Calculated properties

| Compound | Symmetry | System | Method | Result |
|---|---|---|---|---|
| CaSc2Pt3 | P4/mmm | - | HSE06 | electronic density of states near the Fermi level (within about 0.2 eV) 0.439 states/eV per atom |
| trigonal MgHgS2 | No. 156 | - | r2SCAN | calculated band-gap energy 0.94 eV |
| YVO4 | I41/amd | +1% uniaxial strain along [001] | PBEsol | ΔE vs. the undeformed cell 0.979 meV atom⁻¹; uniaxial stress σ (positive in tension) 2.545 GPa |
| KInO2 | P63/mmc | - | LDA | polycrystalline shear modulus in the Voigt-Reuss-Hill approximation 57.37 GPa; polycrystalline Young's modulus (Hill) 146.3 GPa; C11 205.2 GPa; C12 80.94 GPa; C13 55.77 GPa |